Computed values

formula & space group & method & remark & result \\
\hline
orthorhombic CsPbBr₃(010) covered by orthorhombic Sr₃As₄(010) & - & r²SCAN+rVV10 & - & ideal work of separation 0.941 J m-2; minimum distance across the interface d_min 2.76 Å; interfacial dipole energy -1.32 eV \\
orthorhombic ZrGe₂(010)/cubic PbS(100) stack & - & r²SCAN+rVV10 with HSE06 band edges & this method failed a lab check: a barrier's change between two metals on one substrate & barrier height ΦBp 0.508 eV \\
Na contact to CdZnTe₂(110) & - & r2SCAN meta-GGA & - & interfacial energy -2.91 J m-2 \\
cubic CoSi₂(110) covered by orthorhombic NiGe(101) & - & r²SCAN+rVV10 & - & ideal work of separation 3.35 J m-2; minimum distance across the interface d_min 2.17 Å; interfacial contact potential -0.358 eV \\
WC-type MoP(101̄1)/hexagonal Si₃N₄(101̄0) stack & - & r²SCAN+rVV10 with HSE06 band edges & this method failed a lab check: a barrier's change between two metals on one substrate & barrier height ΦBn 3.77 eV; barrier height ΦBp 2.02 eV \\
Hf₅N₂ & C2/c & r2SCAN meta-GGA & - & K0 174 GPa \\
Zn0.1875Cd0.8125Se/Zn0.375Cd0.25Mg0.375S0.0625Se0.9375 on InP(001) & - & HSE06 + SOC & - & conduction band discontinuity ΔEc (positive if higher in the second layer) 0.614 eV; valence band discontinuity ΔEv (positive if higher in the first layer) 0.329 eV; calculated energy gap of the first layer 1.46 eV; calculated energy gap of the second layer 2.40 eV \\
monoclinic HfSe₃(001) covered by hexagonal C(0001) & - & r²SCAN+rVV10 & this method failed a lab check: work of separation & ideal work of separation 0.335 J m-2 \\